First-principles data

[r2SCAN+rVV10] rutile TiO2 supercell (8 formula units) with 1 Sn substituting for Ti, (110)-oriented film, in-plane lattice constants fixed to those of RuO2, space group C2/m (remark: not checked against measurements): O contribution to the valence band maximum = 1, fractional contribution of titanium to the conduction band edge = 0.95, fractional contribution of oxygen to the conduction band edge = 0.05
[r2SCAN+rVV10] NdInO3 with the perovskite structure, stress-free Pnma structure (remark: not checked against measurements; 4f levels left out): O contribution to the valence band maximum = 0.83, In contribution to the valence band maximum = 0.16, fractional contribution of indium to the conduction band edge = 0.56, fractional contribution of oxygen to the conduction band edge = 0.36, fractional contribution of neodymium to the conduction band edge = 0.07
[r2SCAN+rVV10] rutile cell of 8 TiO2 formula units with 1 Ti replaced with Mg and 1 O atom removed, lowest-energy configuration found, (110) film under 0% biaxial strain, space group Cm (remark: not checked against measurements; for one orientation of the dopants): O contribution to the valence band maximum = 0.97, fractional contribution of titanium to the conduction band edge = 0.94, fractional contribution of oxygen to the conduction band edge = 0.06
[r2SCAN+rVV10] Ruddlesden-Popper Sr5Ti4O13, (001) film at -1% biaxial strain, space group Ccce (remark: not checked against measurements): O contribution to the valence band maximum = 0.97, fractional contribution of titanium to the conduction band edge = 0.95
[r2SCAN+rVV10] rutile TiO2 with 1 Mg for Ti and 2 F for O in 16 formula units, lowest arrangement found, stress-free, space group C2/m (remark: not checked against measurements): O contribution to the valence band maximum = 0.97, fractional contribution of titanium to the conduction band edge = 0.96
[r2SCAN+rVV10] KTaO3 with the perovskite structure, coherently strained (001) film, biaxial ε_∥ = -3%, P4mm symmetry (remark: not checked against measurements; functionals give different space groups): O contribution to the valence band maximum = 1, fractional contribution of tantalum to the conduction band edge = 0.94
[r2SCAN+rVV10] CaTiO3 with the perovskite structure, (110) film clamped to the lattice of SrRuO3, space group Pna21 (remark: not checked against measurements): O contribution to the valence band maximum = 0.94, fractional contribution of titanium to the conduction band edge = 0.95
[r2SCAN+rVV10] 4-formula-unit SrTiO3 perovskite supercell with 1 Ba substituted for Sr, (001) film clamped to the lattice of SrMoO3, space group Pmm2 (remark: not checked against measurements; for one orientation of the dopants): O contribution to the valence band maximum = 0.99, fractional contribution of titanium to the conduction band edge = 0.93, fractional contribution of oxygen to the conduction band edge = 0.05
[r2SCAN+rVV10] anatase TiO2 with 1 Ga for Ti and 1 interstitial Li in 8 formula units, lowest arrangement found, stress-free, space group P222 (remark: not checked against measurements): O contribution to the valence band maximum = 0.97, fractional contribution of titanium to the conduction band edge = 0.98
[r2SCAN+rVV10] rock-salt MgO with 1 Be for Mg in 16 formula units, (001) film at 0% biaxial strain, space group R3m (remark: not checked against measurements): O contribution to the valence band maximum = 0.98, fractional contribution of oxygen to the conduction band edge = 0.50, fractional contribution of magnesium to the conduction band edge = 0.43, fractional contribution of beryllium to the conduction band edge = 0.07
[r2SCAN+rVV10] anatase TiO2 with 2 Sc for Ti and 2 Sb for Ti in 8 formula units, lowest arrangement found, stress-free, space group P2221 (remark: not checked against measurements): O contribution to the valence band maximum = 0.97, fractional contribution of titanium to the conduction band edge = 0.78, fractional contribution of oxygen to the conduction band edge = 0.14, fractional contribution of antimony to the conduction band edge = 0.07
[r2SCAN+rVV10] LaYO3 with the perovskite structure, stress-free Pnma structure (remark: not checked against measurements): O contribution to the valence band maximum = 0.86, Y contribution to the valence band maximum = 0.08, La contribution to the valence band maximum = 0.06, fractional contribution of lanthanum to the conduction band edge = 0.63, fractional contribution of yttrium to the conduction band edge = 0.34
[r2SCAN+rVV10] perovskite SrTiO3 with 5 Zr for Ti in 8 formula units, one quasi-random cell, stress-free, space group P1 (remark: not checked against measurements): O contribution to the valence band maximum = 0.97, fractional contribution of titanium to the conduction band edge = 0.82, fractional contribution of oxygen to the conduction band edge = 0.08, fractional contribution of zirconium to the conduction band edge = 0.08
[r2SCAN+rVV10] Ruddlesden-Popper Sr3Ti2O7, (001) film at +1% biaxial strain, space group I4/mmm (remark: not checked against measurements): O contribution to the valence band maximum = 0.98, fractional contribution of titanium to the conduction band edge = 0.94
[r2SCAN+rVV10] rutile TiO2 codoped with 1 Al_Ti and 1 Ta_Ti per 8 f.u., lowest-energy configuration found, (101) film coherently strained to RuO2, space group P1 (remark: not checked against measurements; for one orientation of the dopants): O contribution to the valence band maximum = 0.98, fractional contribution of titanium to the conduction band edge = 0.89, fractional contribution of oxygen to the conduction band edge = 0.06, fractional contribution of tantalum to the conduction band edge = 0.05
[r2SCAN+rVV10] anatase TiO2 co-doped with 2 Ga and 1 Mo on Ti sites per 8 formula units, most stable of the configurations tested, unstressed, monoclinic Cm (remark: not checked against measurements): O contribution to the valence band maximum = 0.96, fractional contribution of titanium to the conduction band edge = 0.49, fractional contribution of molybdenum to the conduction band edge = 0.34, fractional contribution of oxygen to the conduction band edge = 0.13
[r2SCAN+rVV10] rutile TiO2 codoped with 4 Al_Ti and 4 Sb_Ti per 8 f.u., energetically most favorable arrangement found, stress-free cell (P-421m) (remark: not checked against measurements): O contribution to the valence band maximum = 0.99, fractional contribution of oxygen to the conduction band edge = 0.50, fractional contribution of antimony to the conduction band edge = 0.43, fractional contribution of aluminum to the conduction band edge = 0.07
[r2SCAN+rVV10] rutile modification of TiO2, film orientation: (001), strain: 25% of the misfit to MoO2, space group: I212121 (remark: not checked against measurements; its symmetry isn't settled): O contribution to the valence band maximum = 0.95, Ti contribution to the valence band maximum = 0.05, fractional contribution of titanium to the conduction band edge = 0.96
[r2SCAN+rVV10] rutile TiO2 codoped with 1 La_Ti and 1 Ta_Ti per 16 f.u., space group P1, fully optimized lattice, most stable atomic arrangement found (remark: not checked against measurements; the rutile cell is partly reconstructed; the rutile cell can't hold a distortion that may lower it): O contribution to the valence band maximum = 0.98, fractional contribution of titanium to the conduction band edge = 0.92, fractional contribution of oxygen to the conduction band edge = 0.05
[r2SCAN+rVV10] rutile TiO2 with 2 Ti replaced by Y and 2 O by F in a supercell of 8 formula units, space group P1, fully optimized lattice, most stable atomic arrangement found (remark: not checked against measurements; the rutile cell is partly reconstructed): O contribution to the valence band maximum = 0.95, fractional contribution of titanium to the conduction band edge = 0.94, fractional contribution of oxygen to the conduction band edge = 0.05
[r2SCAN+rVV10] BaTiO3 with the perovskite structure, coherently strained (001) film, biaxial ε_∥ = -3%, P4mm symmetry (remark: not checked against measurements): O contribution to the valence band maximum = 0.99, fractional contribution of titanium to the conduction band edge = 0.97
[r2SCAN+rVV10] rutile TiO2 with 1 Mg for Ti and 1 O vacancy in 8 formula units, lowest arrangement found, (101) film clamped to the lattice of MoO2, space group P1 (remark: not checked against measurements; for one orientation of the dopants): O contribution to the valence band maximum = 0.95, Ti contribution to the valence band maximum = 0.05, fractional contribution of titanium to the conduction band edge = 0.95, fractional contribution of oxygen to the conduction band edge = 0.05
[r2SCAN+rVV10] a (110) superlattice of rutile TiO2 and HfO2, 1 and 1 cation planes in turn, stress-free, space group Pm (remark: not checked against measurements): O contribution to the valence band maximum = 0.99, fractional contribution of titanium to the conduction band edge = 0.87, fractional contribution of hafnium to the conduction band edge = 0.07, fractional contribution of oxygen to the conduction band edge = 0.06
[r2SCAN+rVV10] rutile TiO2 with 2 Ti replaced by Sc and 2 interstitial hydrogen in a supercell of 8 formula units, space group P1, fully optimized lattice, most stable atomic arrangement found (remark: not checked against measurements): O contribution to the valence band maximum = 0.96, fractional contribution of titanium to the conduction band edge = 0.93, fractional contribution of oxygen to the conduction band edge = 0.05
[r2SCAN+rVV10] perovskite SrTiO3 with 1 In for Ti and 1 Ta for Ti in 4 formula units, lowest arrangement found, stress-free, space group P1 (remark: not checked against measurements): O contribution to the valence band maximum = 0.98, fractional contribution of titanium to the conduction band edge = 0.90, fractional contribution of oxygen to the conduction band edge = 0.08
[r2SCAN+rVV10] rutile TiO2 with 2 Al for Ti and 1 O vacancy in 16 formula units, lowest arrangement found, (100) film clamped to the lattice of RuO2, space group P1 (remark: not checked against measurements; the rutile cell can't hold a distortion that may lower it): O contribution to the valence band maximum = 0.99, fractional contribution of titanium to the conduction band edge = 0.93, fractional contribution of oxygen to the conduction band edge = 0.06
[r2SCAN+rVV10] 8-formula-unit SrTiO3 perovskite supercell with 4 Ca substituted for Sr, one quasi-random cell, stress-free, space group Pmm2 (remark: not checked against measurements): O contribution to the valence band maximum = 0.98, fractional contribution of titanium to the conduction band edge = 0.94
[DFT-PBEsol] rutile TiO2 with 4 Y for Ti and 2 O vacancies in 8 formula units, lowest arrangement found, stress-free, space group P1 (remark: not checked against measurements; the rutile cell is probably only metastable): O contribution to the valence band maximum = 0.90, Y contribution to the valence band maximum = 0.07, fractional contribution of titanium to the conduction band edge = 0.86, fractional contribution of oxygen to the conduction band edge = 0.10, fractional contribution of yttrium to the conduction band edge = 0.05
[r2SCAN+rVV10] 8-formula-unit SrTiO3 perovskite supercell with 7 Ba substituted for Sr, one SQS realization, zero-stress geometry, s.g. R3m (remark: not checked against measurements): O contribution to the valence band maximum = 0.99, fractional contribution of titanium to the conduction band edge = 0.89, fractional contribution of oxygen to the conduction band edge = 0.09
[r2SCAN+rVV10] Ruddlesden-Popper phase Ba2HfO4, SG I4/mmm, σ_ij = 0 (remark: not checked against measurements): O contribution to the valence band maximum = 0.92, Ba contribution to the valence band maximum = 0.05, fractional contribution of barium to the conduction band edge = 0.93, fractional contribution of oxygen to the conduction band edge = 0.07
[r2SCAN+rVV10] anatase TiO2 with 2 Al for Ti and 1 O vacancy in 16 formula units, one quasi-random cell, stress-free, space group P1 (remark: not checked against measurements): O contribution to the valence band maximum = 0.96, fractional contribution of titanium to the conduction band edge = 0.95, fractional contribution of oxygen to the conduction band edge = 0.05
[r2SCAN+rVV10] BaSnO3 with the perovskite structure, (111) film at 0% biaxial strain, space group Pm-3m (remark: not checked against measurements): O contribution to the valence band maximum = 0.99, fractional contribution of tin to the conduction band edge = 0.70, fractional contribution of oxygen to the conduction band edge = 0.29